HSE06 on r2SCAN geometries run on amorphous form of InGaZnO4, In atom (neighbours O at 2.04, 2.04, 2.12 and 2.13 Å; nearest metal Zn at 3.08 Å; 2.44 Å from the defect) at an O vacancy (charge +1; the missing O was bonded to 2 In, 1 Ga and 1 Zn; nearest metals Zn at 2.2 Å, In at 2.2 Å, In at 2.4 Å, Ga at 2.8 Å and Zn at 3.2 Å) (remark: a learned potential made the glass; it may ionize in a larger cell; this form is never the stable one in HSE06) finished: net s spin on the atom (in its PAW sphere) = 0.012 electrons, net p spin on the atom (in its PAW sphere) = 0.007 electrons, net d spin on the atom (in its PAW sphere) = 0.004 electrons
transition-state theory on RPBE//r2SCAN+rVV10 run on amorphous SiO2 with a surface OH concentration of 4.1 per nm², reaction O-SiPh(OMe)2* + H2O → O-SiPh(OH)(OMe)* + MeOH (co-reactant's ligand exchange; following O-H* + SiPh(OMe)3 → O-SiPh(OMe)2* + MeOH; the grafted Si is bonded to one O of the surface), surface supercell of 1.45 nm² (remark: r2SCAN+rVV10 missed its lab check on barriers; a higher saddle may lie on the way; one patch of a glass that a learned potential made) finished: log10 of the rate of crossing the barrier in s⁻¹ (from the gas at 1 Torr, per free site, 100 °C) = -19.4, log10 of the rate of crossing the barrier in s⁻¹ (from the gas at 1 Torr, per free site, 200 °C) = -15.1, log10 of the rate of crossing the barrier in s⁻¹ (from the gas at 1 Torr, per free site, 300 °C) = -12.4, log10 of the rate of crossing the barrier in s⁻¹ (from the gas at 1 Torr, per free site, 400 °C) = -10.4